Q: What does r2SCAN+rVV10 give for Ba2SiTe2S2 in P21/m?
A: The modulus of rigidity (G) is 17.3 GPa, the modulus of elasticity in tension is 44.0 GPa, the transverse contraction ratio is 0.27, the crystal density is 4.70 g/cm³, the incompressibility K is 32.2 GPa and the AU is 1.0.

Q: What does DFT-r2SCAN give for AlCs2F5 in Pmn21?
A: The modulus of rigidity (G) is 10.5 GPa, the modulus of elasticity in tension is 27.6 GPa, the transverse contraction ratio is 0.31, the crystal density is 4.19 g/cm³, the incompressibility K is 24.7 GPa and the AU is 0.13.

Task: estimate the r2SCAN+U result for MnZn3O4 in I-42m.
Answer: modulus of rigidity (G) 35.6 GPa, modulus of elasticity in tension 98.5 GPa, transverse contraction ratio 0.38, crystal density 5.36 g/cm³, incompressibility K 142 GPa and AU 1.9

Q: What does DFT-r2SCAN give for Rh3Pb2S2 in R-3m?
A: The modulus of rigidity (G) is 45.2 GPa, the modulus of elasticity in tension is 117 GPa, the transverse contraction ratio is 0.30, the crystal density is 9.82 g/cm³, the incompressibility K is 94.6 GPa and the AU is 0.07.
In the lab, it shows a density of 10.01 g/cm³ (rhombohedral, directly measured).